First-principles data

At the RPBE on r2SCAN geometries level, amorphous Ni55W45 with one W atom replaced by Ag (mean over sites) (remark: not checked against measurements; a learned potential made the glass; only 1 site gave a value; sites were chosen for an easy hop of the host's atom) shows a dopant–vacancy pair binding energy, adjacent W vacancy, positive if attractive of 0.32 eV and a barrier to jump into a neighbouring W vacancy of 0.24 eV. According to optB88-vdW//rev-vdW-DF2, atomic B adsorbed on Rh(211) precovered with 11.2 B per nm² (1.78 nm² cell) (remark: the same calculation in rev-vdW-DF2 missed its lab check on clean surfaces) has an E_form using BH3 gas and H2 gas as references of -1.06 eV.